Calculated properties

r2SCAN meta-GGA run on K₄PbO₄ [I4̄2m] finished: formation energy = -1.30 eV/atom
r2SCAN meta-GGA run on Na₃MnPO [P4/nmm] finished: formation energy = -0.96 eV/atom
r2SCAN meta-GGA run on Ca₆La₃Os [P2₁/m] finished: formation energy = -0.04 eV/atom
DFT (PBE) run on NaLa2IrO6 [P21/c] finished: formation energy = -2.27 eV/atom
r2SCAN meta-GGA run on Cd₂(CN₂)F₂ [P2/m] finished: formation energy = -1.04 eV/atom
r2SCAN meta-GGA run on cubic double perovskite Ba₂MgOsO₆ finished: formation energy = -2.46 eV/atom
r2SCAN meta-GGA run on WMo₂Co₃P₃ [Amm2] finished: formation energy = -0.49 eV/atom
r2SCAN meta-GGA run on RhPdAl2 [Fm-3m] finished: formation energy = -0.97 eV/atom
r2SCAN+U run on CaNi(SeO3)2 [C2/c] finished: formation energy = -1.59 eV/atom
DFT (PBE) run on Ba₃SiO₄I₂ [C2/c] finished: formation energy = -2.67 eV/atom
r2SCAN meta-GGA run on MgTi4Pd4Al [P4/mmm] finished: formation energy = -0.61 eV/atom
r2SCAN meta-GGA run on Ba₂La₃As₄ [P6₃/mcm] finished: formation energy = -1.43 eV/atom